Calculated properties

With Stillinger-Weber (force field), we obtain for CdHg5Se2Te4 in C2, monoclinic a polycrystalline shear modulus in the Voigt-Reuss-Hill approximation of 16.67 GPa, a Young's modulus E in the Hill approximation of 44.55 GPa, a highest phonon frequency at q = 0 for the cell used in the calculation of 220.4 cm-1, an energy relative to the composition-weighted average of Hg3SeTe2 and Cd3SeTe2 in their I-4m2 forms of -4.447 meV per atom, a ν (Hill average) of 0.336 and a longitudinal wave velocity of the polycrystalline aggregate of 2.947 km s⁻¹.
Calculations on MnWV4 in F-43m, cubic with MACE-MPA-0 (machine-learned potential) yield a polycrystalline shear modulus in the Voigt-Reuss-Hill approximation of 69.21 GPa, a Young's modulus E in the Hill approximation of 180.5 GPa, an elastic stiffness c11 of 241.8 GPa, an elastic stiffness c12 of 109.1 GPa, an elastic stiffness c44 of 71.20 GPa and a ν (Hill average) of 0.304.
With PET-OMAD-S (machine-learned potential), we obtain for ordered ZnS0.25Se0.5Te0.25 in I-42m, tetragonal a polycrystalline shear modulus in the Voigt-Reuss-Hill approximation of 27.35 GPa, a Young's modulus E in the Hill approximation of 71.40 GPa, an elastic stiffness c11 of 83.86 GPa, an elastic stiffness c12 of 49.29 GPa, an elastic stiffness c13 of 50.26 GPa and an elastic stiffness c33 of 82.57 GPa.
Calculations on YCuAl in C2/m with MACE-MPA-0 (machine-learned potential) yield a polycrystalline shear modulus in the Voigt-Reuss-Hill approximation of 31.90 GPa, a Young's modulus E in the Hill approximation of 83.37 GPa, a ν (Hill average) of 0.307, a longitudinal wave velocity of the polycrystalline aggregate of 4.743 km s⁻¹, a vt (polycrystal) of 2.504 km s⁻¹ and a ΘD (elastic) of 309.5 K.